DFT results

## Zn3STe2 (Imm2, #44)
PET-OMat-S (machine-learned potential) results
remark: without LO-TO splitting
highest phonon wavenumber at q = 0 (without LO–TO splitting): 281 cm-1

## Nb2Re2S7Te (Pm), +1.5% uniaxial strain along [010]
r2SCAN+D3(BJ) results
V/N: 19.4 A^3/atom

## chalcopyrite CuGaTe2 (I-42d), +1.5% uniaxial strain along [100]
HSE06 hybrid DFT results
V/N: 27.8 A^3/atom

## Mn5Sn6 (Immm, #71)
DFT (PBEsol) results
remark: not the ground state
DOS within ~0.4 eV of EF: 0.842 states/eV per atom
spin polarisation of the electronic states near the Fermi level: -24.82 %
maximum site-projected spin moment: 3.081 μB

## Sr2ZnH6 (P-3m1, #164)
DFT (PBEsol) results
enthalpy of formation: -0.41 eV/atom

## HfNAt (Pmmn, #59)
PET-MAD-S 1.6+D3(BJ) (machine-learned potential) results
lowest ω_opt(Γ) (< 0 if imaginary): 30.63 cm-1

## beta-PbO, at 2 GPa
HSE06+BSE results
n(589 nm) with excitonic effects: 2.965
experimental value: PbO (massicot, Pbcm) at ambient pressure: refractive index = 2.5

## Mg5HgS4Te2 (P3m1, #156)
DFT (PBEsol) results
V/N: 26.3 A^3/atom

## Rh2Co3PtAl2 (Pmmm)
MACE-MPA-0 (machine-learned potential) results
enthalpy of formation: -0.38 eV/atom

## WCo3 (P4/mmm, #123)
PBEsol+SOC results
calculated band gap: 0.00 eV

## ordered InAs0.25Sb0.75 (Amm2, #38)
DFT (PBEsol) results
energy per atom referenced to the Pmm2 atomic arrangement: 5.792 meV/atom

## Lu2GeSe (R-3m), on the lattice of Lu2SiSe
PET-OMat-S (machine-learned potential) results
bulk modulus: 71 GPa

## Mo2VReTe8 (Imm2, #44), -2% isotropic strain within the (010) plane
r2SCAN+rVV10 results
remark: doubtful
effective mass of electrons: 0.74 m_0

## W2NbAl5 (I4/mmm, #139), constrained to the Ti2NbAl5 lattice
DFT (PBEsol) results
elastic stiffness c33: 232.6 GPa
elastic stiffness c44: 98.21 GPa
polycrystalline Poisson's ratio ν (Hill average): 0.333

## Y3Sc3RhPbSi (P-6, #174), ε_biax = -3.6% in the (0001) plane, all other strains zero
MS2 results
remark: doubtful: the average over energy may be far from the value at the Fermi level itself, and can even change the other way
DOS within ~0.2 eV of EF: 0.983 states/eV per atom

## V8Al (Immm, #71)
r2SCAN meta-GGA results
length of lattice vector a: 3.041 Å
cell length b: 8.958 Å
unit-cell edge length c: 8.960 Å
volumetric mass density: 5.912 g/cc
average nearest-neighbor distance ⟨dNN⟩: 2.546 Å

## CoNiPt2 (P-6m2, #187)
DFT (PBEsol) results
net magnetic moment μ: 0.82 μB/atom

## La2CuSn6 (Amm2, #38)
PET-OMAD-S (machine-learned potential) results
V/N: 26.2 A^3/atom

## Cd3Hg2SSe4 (R3m), +2% uniaxial strain along [0001], other dimensions held
PET-MAD-S 1.6 (machine-learned potential) results
E_strain: 2.725 meV/atom
axial stress under uniaxial loading (tensile positive): 1.544 GPa

## MnSe (P-3m1, #164)
rev-vdW-DF2 results
lowest photon energy hν with α ≥ 10 μm⁻¹: 1.353 eV
optical reflectivity at a wavelength of 589 nm: 33.44 %
n(589 nm): 3.335
extinction coefficient k at 589 nm: 1.119
n(193 nm): 1.739
extinction coefficient k at 193 nm: 1.528
experimental value: MnSe (cubic, Fm-3m): refractive index = 2.697

## LuNbCo4 (F-43m, #216)
MACE-MPA-0 (machine-learned potential) results
remark: without LO-TO splitting
highest phonon wavenumber at q = 0 (without LO–TO splitting): 284 cm-1

## TiMnPt2 (P4/mmm, #123)
PET-OMat-S (machine-learned potential) results
elastic stiffness c44: 137.7 GPa
polycrystalline Poisson's ratio ν (Hill average): 0.247
longitudinal sound speed in the polycrystalline material: 4.838 km s⁻¹
transverse elastic wave velocity in the polycrystal: 2.804 km s⁻¹
elastic-constant Debye temperature TD: 382.1 K

## HfBr2I2 (Cmmm, #65)
HSEsol results
calculated band gap: 1.90 eV

## Sb3P5O14 (P-1, #2)
r2SCAN0 results
calculated Eg^dir: 4.896 eV

## Fe3Pd3Pt2Ni2 (Pm, #6)
DFT (PBEsol) results
DOS within ~0.2 eV of EF: 0.959 states/eV per atom
spin polarisation of the electronic states near the Fermi level: -55.89 %
maximum site-projected spin moment: 2.955 μB

## Y3AgPd2Si2Ge (Amm2, #38), ε_[100] = +3%, uniaxial
DFT-LDA results
DOS within ~0.2 eV of EF: 0.585 states/eV per atom

## AgHg2InSe2S2 (Fmm2)
PET-OMat-S (machine-learned potential) results
V/N: 27.9 A^3/atom

## cinnabar CdTe
DFT-LDA results
lowest photon energy hν with α ≥ 10 μm⁻¹: 2.081 eV
optical reflectivity at a wavelength of 589 nm: 43.67 %
n(589 nm): 4.838
extinction coefficient k at 589 nm: 0.520
n(193 nm): 1.068
extinction coefficient k at 193 nm: 2.000
experimental value: CdTe (F-43m): refractive index = 2.67 (below the gap)

## CdCoF5 (Immm, #71), under +1.2% shear between [010] and [001]
PBEsol+DMFT results
highest long-lived on-site d-electron moment in the paramagnetic (PM) phase: 3.804 μB
maximum instantaneous local moment of a d shell: 3.827 μB

## K3Tl2Br5 (I4/mmm, #139)
HSE06 hybrid DFT results
calculated band gap: 3.46 eV

## In2ScB2N5 (R3m), on the lattice of In2GaB2N5
HSE06 hybrid DFT results
calculated band gap: 2.23 eV

## H3CdSCl3 (Pm, #6)
PET-MAD-S 1.6+D3(BJ) (machine-learned potential) results
remark: without LO-TO splitting
highest phonon wavenumber at q = 0 (without LO–TO splitting): 2511 cm-1